DFT results

At the DD-PBE0 on HSE06 geometries level, the fluorine-nitrogen pair (F_O–N_O) in m-zirconium dioxide (charge -1, spin 1/2, on the O site with 4 Zr at a mean 2.21 Å and the O site with 3 Zr at a mean 2.09 Å, about C1 symmetry, nucleus: Zr with 7 O at 2.06 to 2.30 Å, 5.7 Å from the atom with the most spin) (remark: hardly checked against measurements for such a metal; much of the isotropic part may be the PAW potential's error; the isotropic part is numerically unsure by about 3 MHz; the orbital term is left out, and may be large; the isotropic part lacks core polarization) shows an isotropic ⁹¹Zr hyperfine coupling a of -7.00 MHz. According to HSE, the tungsten-vacancy pair (W_Hf–v_Zr) in ordered Hf0.5Zr0.5O2 (Pc) (polar orthorhombic phase, Hf and Zr in alternate (001) planes, charge -1, spin 1/2, about C1 symmetry, nucleus: Zr with 7 O at 2.00 to 2.29 Å, 2.13 Å from the atom with the most spin) (remark: this charge is never the stable one; the isotropic part is numerically unsure by about 3 MHz; the isotropic part lacks core polarization) has an isotropic ⁹¹Zr hyperfine coupling a of 10.9 MHz. According to r2SCAN on HSE06 geometries, the hydrogen-hydrogen pair (H_i–H_i) in zircon (ZrSiO4) (charge -1, spin 1/2, about C1 symmetry, nucleus: Zr with 8 O at 2.15 to 2.30 Å and 2 H at 2.29 to 2.46 Å, 3.63 Å from the atom with the most spin) (remark: hardly checked against measurements for such a metal; this charge is never the stable one; much of the isotropic part may be the PAW potential's error; the isotropic part is numerically unsure by about 3 MHz; the orbital term is left out, and may be large; the isotropic part lacks core polarization; in a test radical the isotropic part was over 25% off the all-electron value) has an isotropic ⁹¹Zr hyperfine coupling a of 31.3 MHz.